First-principles data

Calculations on Ba2CuFeO6 (P4/mmm) with r²SCAN yield a density of 6.62 g/cm³, a cohesive energy of 4.81 eV/atom and a states at Fermi level of 0.539 per eV per atom.
With r²SCAN, we obtain for orthorhombic Cu1 Pd2 Si1 (Cmcm) a density of 9.37 g/cm³, an energy above competing phases of 80 meV/atom, a cohesive energy of 4.62 eV/atom and a states at Fermi level of 0.37 per eV per atom.
Calculations on Dy3NiPd2Sn3 (P-62m) with PBE yield a density of 9.67 g/cm³, an energy above competing phases of -20 meV/atom and a states at Fermi level of 0.35 per eV per atom.
With PBE, we obtain for K3Sc5O9 (P-3m1) a density of 3.25 g/cm³, an energy above competing phases of 66 meV/atom and a cohesive energy of 5.93 eV/atom.